DFT results

Q: What does harmonic transition-state theory on r2SCAN+rVV10//rev-vdW-DF2 give for cleavage of hydrogen from surface-bound AlH2, with AlH and H both staying adsorbed, on RuAl(100) terminated by aluminum (remark: the same calculation in rev-vdW-DF2 missed its lab check on barriers)?
A: The log₁₀ of the forward rate constant kf (s⁻¹) at 200 °C is 1.9, the log₁₀ of the forward rate constant kf (s⁻¹) at 300 °C is 3.8, the log₁₀ of the forward rate constant kf (s⁻¹) at 400 °C is 5.2 and the log₁₀(k_−1/s⁻¹), reverse step, per site with θ = 1 for each reacting adsorbate, T = 300 °C is 9.5.

Task: estimate the HSE06 result for wurtzite AlN with Ca on 6.25% of the cation sites and compensating vacancies on 2.08% of the N sites (stress-free, one quasi-random Al45Ca3N47 cell) (remark: the same calculation in r2SCAN+rVV10 missed its lab check).
Answer: basal-plane high-frequency permittivity ε∞,11, 3 ∥ c 4.26 and ε∞ parallel to c 4.45